Mo3CoPtN (P2_13)
functional: r2SCAN
mean Bader effective charge Q_B of Mo: 0.92 e
mean Bader effective charge Q_B of Co: 0.02 e
mean Bader effective charge Q_B of Pt: -1.26 e
mean Bader effective charge Q_B of N: -1.51 e

BaAgScS3 (Cmcm)
functional: r2SCAN shifted to the HSE06 gap
theoretical excess of the optical onset over the energy gap: 0.25 eV
E_onset (direct absorption, α = 10/μm): 3.31 eV
α_dir(589 nm): 0.00 per μm
ideal PCE at 0.5 μm absorber thickness (direct transitions only): 10.8 %

Nb2MoCu (P4/mmm)
functional: r2SCAN
absorptive part of the interband relative permittivity at 3 eV: 25
absorptive part of the interband relative permittivity at 5 eV: 15

Ca3Au4Zn4 (Immm)
functional: r2SCAN
σ_abs/V for a small spherical nanoparticle in water at λ = 400–700 nm: 26 μm²/μm³
σ_abs/V for a small spherical nanoparticle in water at λ = 700–1350 nm: 4.2 μm²/μm³